When SnHfSiO6 (P2, no. 3) is calculated with MACE-MPA-0 (machine-learned potential), the formation enthalpy is -2.60 eV atom⁻¹. When CsCl-type RuSi is calculated with r²SCAN, the formation enthalpy is -0.65 eV atom⁻¹. In the lab, RuSi (phase not stated) shows a formation enthalpy of -15.9 kcal/mol, or -0.345 eV/atom (298 K). When TiP (Fm-3m) is calculated with PET-MAD-S 1.6 (machine-learned potential), the formation enthalpy is -1.22 eV atom⁻¹. In experiments on TiP (hexagonal, P63/mmc), the formation enthalpy is -283 kJ/mol (298 K). When LiMnS2 (C2/m, no. 12) is calculated with GGA-PBEsol (remark: not the ground state), the formation enthalpy is -0.91 eV atom⁻¹. When MgGd2Al3 (P63/mmc, no. 194) is calculated with PBE+U, the formation enthalpy is -0.39 eV atom⁻¹. When NaAgCl2 (P4/mmm, no. 123) is calculated with vdW-DF, the formation enthalpy is -1.46 eV atom⁻¹. When ordered CuIn0.5Ga0.5O2 (P-3m1, no. 164) is calculated with MACE-MPA-0 (machine-learned potential), the formation enthalpy is -1.33 eV atom⁻¹. We ran RPBE on LiInS2 (P3m1) (remark: doubtful: it includes the strain energy of another functional's geometry) and found that its formation enthalpy is -0.65 eV atom⁻¹. We ran LDA on Sr2TiRuS6 (I4/m, no. 87) (remark: doubtful: it includes the strain energy of another functional's geometry) and found that its formation enthalpy is -1.38 eV atom⁻¹. We ran GGA-PBE on ordered In0.4Al0.6As (R3m, no. 160) and found that its formation enthalpy is -0.37 eV atom⁻¹. When VBGe2 (R3m, no. 160) is calculated with PET-MAD-S 1.6 (machine-learned potential), the formation enthalpy is 0.33 eV atom⁻¹. We ran GGA-PBE on InVC2 (P63mc) (remark: doubtful: it includes the strain energy of another functional's geometry) and found that its formation enthalpy is 0.65 eV atom⁻¹. We ran GGA-PBEsol on BiNbO4 (Pmn21, no. 31) (remark: doubtful: it includes the strain energy of another functional's geometry) and found that its formation enthalpy is -2.04 eV atom⁻¹. We ran GGA-PBEsol on CoAgB2 (Amm2, no. 38) (remark: doubtful: it includes the strain energy of another functional's geometry) and found that its formation enthalpy is 0.29 eV atom⁻¹. When W3Se4Te2 (P3m1) is calculated with rVV10, the formation enthalpy is -0.06 eV atom⁻¹. When AuCuSn2 (P-3m1, no. 164) is calculated with GGA-PBE (remark: doubtful: it includes the strain energy of another functional's geometry), the formation enthalpy is -0.11 eV atom⁻¹.